Calculated properties

orthorhombic Ba₂LaGaS₅ [#36]
functional: r2SCAN+rVV10
centre of gravity of the occupied Ga 4s states with respect to the top of the valence band: -7.07 eV
4p orbital population per Ga atom (occupied states): 1.7
3p orbital population per S atom (occupied states): 5.0
centre of gravity of the occupied S 3p states with respect to the top of the valence band: -1.36 eV

Rb2UCl5 [Pnma]
functional: r2SCAN+U
centre of gravity of the occupied Cl 3p states with respect to the top of the valence band: -3.89 eV

trigonal CsMnPuCl₆ [#149]
functional: r2SCAN+U
centre of gravity of the occupied Pu 5f states with respect to the top of the valence band: -0.55 eV
3p orbital population per Cl atom (occupied states): 5.5
centre of gravity of the occupied Cl 3p states with respect to the top of the valence band: -2.77 eV

K3CeBr6 [P21/c]
functional: r2SCAN+U
centre of gravity of the occupied Br 4p states with respect to the top of the valence band: -2.24 eV

monoclinic K₃Ca₂USe₆ [#12]
functional: r2SCAN+rVV10
centre of gravity of the occupied Se 4p states with respect to the top of the valence band: -1.34 eV

Ga2Se2S [Cc]
functional: DFT-r2SCAN
centre of gravity of the occupied S 3p states with respect to the top of the valence band: -3.57 eV

triclinic KLaHg₂Cl₈ [#2]
functional: r2SCAN+rVV10
centre of gravity of the occupied Hg 5d states with respect to the top of the valence band: -5.24 eV
3p orbital population per Cl atom (occupied states): 5.5
centre of gravity of the occupied Cl 3p states with respect to the top of the valence band: -1.36 eV

monoclinic Cs₂Ag₂NpSe₄ [#12]
functional: r2SCAN+rVV10
centre of gravity of the occupied Np 5f states with respect to the top of the valence band: -1.06 eV
4p orbital population per Se atom (occupied states): 4.8
centre of gravity of the occupied Se 4p states with respect to the top of the valence band: -2.24 eV